First-principles data

polar orthorhombic ZrO₂ (space group Pca2_1) with 3.12% of the cations replaced by Ga and 3.12% by Nb, stress-free, one quasi-random Zr30GaNbO64 cell, single domain, axis 1 the long one and 3 along the polarization as counted from fluorite by DFT (LDA) (remark: not checked against measurements) => d33 -3.4 pm/V, d31 -1.8 pm/V, d32 -3.1 pm/V, d15 -2.7 pm/V, d24 10.3 pm/V, thin-film piezoelectric coefficient d33,f along c, substrate-clamped -5.04 pm/V